DFT results

Formula; Symmetry; Method; Result
LaMg2Ni2 intermetallic; I4/mmm; r²SCAN; "C11 89.5 GPa; C12 52.4 GPa; C13 53.3 GPa; C33 111 GPa; C44 14.9 GPa; C66 26.9 GPa"
Sr3PdCu intermetallic; P2_1/m; r²SCAN; C46 -2.8 GPa
SrZrO3; Pnma; r²SCAN; "C44 87.8 GPa; C55 93.2 GPa; C66 94.0 GPa"
V3Ni intermetallic; Pm-3n; r²SCAN; "C11 394 GPa; C12 107 GPa; C44 84.9 GPa"
MnPF; P-1; r²SCAN; "C24 -8.0 GPa; C25 -3.3 GPa; C26 0.0 GPa; C34 4.3 GPa; C35 -6.8 GPa; C36 -8.4 GPa"
Zn(AsF6)2; P-1; r2SCAN+rVV10; "C11 52.7 GPa; C12 17.4 GPa; C13 13.0 GPa; C22 80.8 GPa; C23 18.7 GPa; C33 40.7 GPa"
VSbS2; C2/c; r²SCAN; "C44 20.8 GPa; C55 12.8 GPa; C66 5.1 GPa; C15 16.7 GPa; C25 -2.9 GPa; C35 -6.8 GPa"
In3AsSe6; P-1; r2SCAN+rVV10; "C45 -1.3 GPa; C46 -0.3 GPa; C56 -2.5 GPa"
Sn6Sb2AsTe3; C2/m; r2SCAN+rVV10; C46 12.4 GPa
platinum silver silicide (Pt5AgSi); P4/mmm; r²SCAN; "C11 282 GPa; C12 214 GPa; C13 174 GPa; C33 278 GPa; C44 60.0 GPa; C66 119 GPa"
Cs3PuO4(OH)2·3H2O; C2/c; r²SCAN; "C44 9.2 GPa; C55 11.5 GPa; C66 11.7 GPa; C15 4.4 GPa; C25 -0.6 GPa; C35 7.1 GPa"
palladium bismuth antimonide (Pd8BiSb2); P-1; r²SCAN; "C11 188 GPa; C12 127 GPa; C13 116 GPa; C22 162 GPa; C23 122 GPa; C33 208 GPa"
Sc5Ni intermetallic; C2/m; r²SCAN; "C11 123 GPa; C12 38.9 GPa; C13 31.7 GPa; C22 131 GPa; C23 43.6 GPa; C33 97.8 GPa"
titanium silver silicide (Ti4AgSi4); C2/m; r²SCAN; C46 5.2 GPa
zirconium vanadium palladium arsenide (Zr2VPd4As4); Pm; r²SCAN; C46 -0.4 GPa
Mg2Rh3In; Cmmm; r²SCAN; "C44 90.7 GPa; C55 91.5 GPa; C66 57.8 GPa"